{"formula": "Y4PI5", "sg": "C2/m", "xc": "r²SCAN+rVV10", "shear modulus of elasticity [GPa]": 21, "modulus of elasticity in tension [GPa]": 53}
{"formula": "Gd3InS6", "sg": "Pnnm, no. 58", "xc": "DFT-r2SCAN", "shear modulus of elasticity [GPa]": 40, "modulus of elasticity in tension [GPa]": 104}
{"formula": "Ir3Si2", "sg": "P-3m1, no. 164", "xc": "DFT-r2SCAN", "shear modulus of elasticity [GPa]": 115, "modulus of elasticity in tension [GPa]": 301}
{"formula": "NaMg4Ta4WRu2", "sg": "P4/mmm, no. 123", "xc": "DFT-PBEsol", "shear modulus of elasticity [GPa]": 45, "modulus of elasticity in tension [GPa]": 113}